1. ordered Sr0.5Ca0.5ZrO3 (P4/mmm): PBEsol CBM effective mass 0.49 m0
2. zinc silicon nitride (ZnSiN2) (P3m1): PBE+D3(BJ) CBM effective mass 0.23 m0